{"compound": "polar orthorhombic (Pca21) Hf0.5Zr0.5O2 with Gd on 12.5% of the cation sites and compensating vacancies on 3.12% of the O sites", "system": "(001) film, in-plane biaxial strain 0%, a single quasi-random Hf14Zr14Gd4O62 configuration", "method": "LDA", "remark": "not checked against measurements", "lattice constant a [Å]": 5.206, "lattice constant b [Å]": 5.044, "lattice constant c [Å]": 5.088}